Formula  Symmetry  Theory  Remark  ΔH_mix relative to Ag₂Te₂O₇ (Imma) and Na₂Te₂O₇ (Imma) [meV per atom]
Ag1 Na1 O7 Te2  Imma, no. 74  N12  doubtful: it includes the strain energy of another functional's geometry  -4.408